S substituting for Si at the metastable form of the coincidence interface of Si-terminated NiSi2(111) with N-terminated TiN(111), one solute atom per 0.88 nm², matched at 7:12 surface cells, rotated by 10.9°, TiN strained by -2.8% and -2.8% by r2SCAN meta-GGA (remark: not checked against measurements; an idealized interface, with no sites tried inside the TiN; the clean interface may be only metastable; the conductor would break within itself first; the fracture surfaces are metastable) → E$_{seg}$^FS, substitutional solute from bulk NiSi$_2$ to the NiSi$_2$ fracture surface (negative = bound) -3.05 eV